First-principles data

Task: estimate the HSE result for a Pt dopant on an Au site (next to 4 Al, 1 Au and 5 Mn) in tetragonal Mn-Au-Al compound Mn2Au3Al [P4mm] (1 out of 12).
Answer: electronic density of states near the Fermi level (within about 0.4 eV) 0.214 states/eV per atom, electron spin polarization in an energy window around EF 6.83 %, cell spin magnetic moment 36.11 μB and largest local magnetic moment (spin contribution) 4.440 μB

Q: What does HSE06+D3(BJ) give for trigonal titanium tin tantalum selenide (TiSnTaSe6) [P3m1]?
A: The electronic density of states near the Fermi level (within about 0.4 eV) is 0.210 states/eV per atom.

Task: estimate the BEEF-vdW result for a neutral Cu monovacancy in tetragonal Ti-Rh-Cu compound Ti4Rh5Cu [P4/mmm] (40-atom simulation cell).
Answer: electronic density of states near the Fermi level (within about 0.4 eV) 0.929 states/eV per atom

Q: What does HSE give for a Ni dopant on a Hf site in monoclinic hafnium silicide (HfSi2) [C2/c] (1 out of 10)?
A: The electronic density of states near the Fermi level (within about 0.4 eV) is 0.192 states/eV per atom.

Task: estimate the r²SCAN result for a Si dopant on a Ga site (8-fold site) in tetragonal Ca-Rh-Ga compound CaRhGa3 [I4mm] (1 out of 15).
Answer: electronic density of states near the Fermi level (within about 0.4 eV) 0.443 states/eV per atom

Task: estimate the GGA-PBEsol result for As substituting for Ge in SrMg6Ge2 [P4/mmm] (1 in 8).
Answer: electronic density of states near the Fermi level (within about 0.4 eV) 0.358 states/eV per atom

Task: estimate the GGA-PBEsol result for a neutral Mn monovacancy (next to 4 Al, 4 Ga and 4 Mn) in orthorhombic Mn-Ga-Al compound Mn3Ga2Al [Cmmm] (36-atom simulation cell).
Answer: electronic density of states near the Fermi level (within about 0.4 eV) 0.566 states/eV per atom, electron spin polarization in an energy window around EF -30.88 %, cell spin magnetic moment 40.08 μB and largest local magnetic moment (spin contribution) 2.523 μB

Task: estimate the GGA-PBEsol result for monoclinic ordered Hf0.75Zr0.25NiGe [Pm].
Answer: electronic density of states near the Fermi level (within about 0.4 eV) 0.417 states/eV per atom and energy of mixing ΔE_mix (reference states: HfNiGe and ZrNiGe, both in space group Pnma) 0.184 meV per atom

Q: What does r²SCAN give for a neutral Ta monovacancy in triclinic tantalum tin selenide (Ta2Sn3Se10) [P-1] (30-atom simulation cell)?
A: The electronic density of states near the Fermi level (within about 0.4 eV) is 0.275 states/eV per atom.

Task: estimate the r2SCAN+D3(BJ)-ATM result for tetragonal Au-Cu-Zn compound AuCu2Zn [I4/mmm].
Answer: electronic density of states near the Fermi level (within about 0.4 eV) 0.281 states/eV per atom

Task: estimate the HSE result for orthorhombic Sc-Hf-Zr-Al compound ScHfZrAl3 [Imm2].
Answer: electronic density of states near the Fermi level (within about 0.4 eV) 0.567 states/eV per atom

Task: estimate the r2SCAN+SOC result for a neutral Pt monovacancy (site 3 of 3) in orthorhombic Pt-Ag compound Pt5Ag3 [Cmmm] (32-atom simulation cell).
Answer: electronic density of states near the Fermi level (within about 0.4 eV) 0.800 states/eV per atom

Task: estimate the rVV10 result for a neutral Te antisite on the Pt site (site 5 of 5) in trigonal PtSeTe [P3m1] (45-atom simulation cell).
Answer: electronic density of states near the Fermi level (within about 0.4 eV) 0.382 states/eV per atom

Task: estimate the DFT-LDA result for α-Pd3Nb.
Answer: electronic density of states near the Fermi level (within about 0.4 eV) 0.515 states/eV per atom

Task: estimate the r²SCAN result for P substituting for Sb (site 1 of 3) in Au5Sb3 [Pmm2] (1 in 12) (remark: doubtful).
Answer: electronic density of states near the Fermi level (within about 0.4 eV) 0.318 states/eV per atom

Q: What does r2SCAN+SOC give for tetragonal Y-Pd-Ga compound YPd5Ga [P4/mmm]?
A: The electronic density of states near the Fermi level (within about 0.4 eV) is 0.363 states/eV per atom.

Q: What does r2SCAN+SOC give for a Bi dopant on an Ag site in cubic palladium silver telluride (Pd2AgTe4) [Fd-3m] (1 out of 8)?
A: The electronic density of states near the Fermi level (within about 0.4 eV) is 0.558 states/eV per atom.

Q: What does HSE give for neutral interstitial N in hexagonal Pt-Sn-Bi compound Pt2SnBi [P-6m2] (32-atom simulation cell)?
A: The electronic density of states near the Fermi level (within about 0.4 eV) is 0.332 states/eV per atom.

Q: What does GGA-PBEsol give for tetragonal lanthanum rhodium phosphide (LaRh2P2) [P4/nmm] (remark: doubtful: it relaxed to a cell whose proportions differ from the given one's by over 8%)?
A: The electronic density of states near the Fermi level (within about 0.4 eV) is 0.514 states/eV per atom.

Task: estimate the GGA-PBEsol result for a Br dopant on a Te site in rhombohedral InAgSeTe [R3m] (1 out of 7).
Answer: electronic density of states near the Fermi level (within about 0.4 eV) 0.264 states/eV per atom

Task: estimate the r²SCAN result for monoclinic La-Ru-Zn compound La4RuZn2 [C2/m].
Answer: electronic density of states near the Fermi level (within about 0.4 eV) 0.839 states/eV per atom

Q: What does HSE give for Ru2B3 [P63/mmc]?
A: The electronic density of states near the Fermi level (within about 0.4 eV) is 0.145 states/eV per atom.

Task: estimate the r²SCAN result for tetragonal Sr-Pd-Au-Ga compound Sr2Pd3AuGa4 [P-4m2].
Answer: electronic density of states near the Fermi level (within about 0.4 eV) 0.476 states/eV per atom

Task: estimate the r²SCAN result for a neutral Ir monovacancy (4-fold site) in tetragonal lanthanum manganese iridium silicide (La2MnIr3Si4) [P-4m2] (30-atom simulation cell).
Answer: electronic density of states near the Fermi level (within about 0.4 eV) 0.551 states/eV per atom, electron spin polarization in an energy window around EF -3.11 %, cell spin magnetic moment 10.77 μB and largest local magnetic moment (spin contribution) 3.738 μB

Task: estimate the HSE result for Fe3CoNi12 [P4/mmm].
Answer: electronic density of states near the Fermi level (within about 0.4 eV) 0.228 states/eV per atom, electron spin polarization in an energy window around EF -2.18 % and largest local magnetic moment (spin contribution) 3.544 μB

Task: estimate the r2SCAN+SOC result for a neutral In antisite on the Ir site (9-fold site) in tetragonal Ir-In-Sn compound Ir5In2Sn5 [I4mm] (36-atom simulation cell).
Answer: electronic density of states near the Fermi level (within about 0.4 eV) 0.366 states/eV per atom

Task: estimate the HISS result for rhombohedral Sr-La-Rh compound SrLa3Rh8 [R3m].
Answer: electronic density of states near the Fermi level (within about 0.4 eV) 0.450 states/eV per atom

Q: What does DFT-LDA give for a neutral Y monovacancy (12-fold site) in monoclinic Y-Ru-Ir compound Y4RuIr [C2/c] (24-atom simulation cell)?
A: The electronic density of states near the Fermi level (within about 0.4 eV) is 0.762 states/eV per atom.

Task: estimate the r²SCAN result for an Au dopant on a Pd site in L12 Pd3Fe (1 out of 24).
Answer: electronic density of states near the Fermi level (within about 0.4 eV) 0.752 states/eV per atom, electron spin polarization in an energy window around EF -47.37 % and largest local magnetic moment (spin contribution) 3.499 μB

Task: estimate the GGA-PBEsol result for a neutral Pt antisite on the Ir site (site 3 of 3) in orthorhombic Mo-Ir-Pt compound Mo2Ir5Pt [Amm2] (32-atom simulation cell).
Answer: electronic density of states near the Fermi level (within about 0.4 eV) 0.761 states/eV per atom

Task: estimate the DFT-LDA result for a Zr dopant on a Hf site (site 2 of 3) in rhombohedral Ti4Hf3C2N5 [R3m] (16.7% Zr doping).
Answer: electronic density of states near the Fermi level (within about 0.4 eV) 0.338 states/eV per atom

Q: What does r²SCAN give for a Cd dopant on a Zn site in cubic La-Hg-Zn compound LaHg2Zn [Fm-3m] (1 out of 8)?
A: The electronic density of states near the Fermi level (within about 0.4 eV) is 0.399 states/eV per atom.